Computed values

AgCu₂I₄ (C2, #5) by HSE06 -> calculated band gap 0.0 eV